Formula  Symmetry  System  Theory  Remark  DOS within ~0.2 eV of EF [states/eV per atom]
YbCuSb(11-20) slab  P6_3mc, no. 186  slab thickness = 6.7 Å  PBEsol  doubtful  2.725